monoclinic O2Zr, defect pair of fluorine substituting for oxygen and interstitial fluorine, charge -1, spin 1/2, on the O site with 3 Zr at a mean 2.09 Å, about C1 symmetry, nucleus: O with 4 Zr at 2.13 to 2.30 Å, 2.3 Å from the atom with the most spin
functional: DD-PBE0 on HSE06 geometries
isotropic ¹⁷O hyperfine coupling a: -1.38 MHz
axial ¹⁷O hyperfine coupling b (A∥ = a + 2b): -3.29 MHz
quadrupole coupling eQVzz/h of ¹⁷O: -0.94 MHz
net spin on the atom (in its Voronoi cell): 0.035 electrons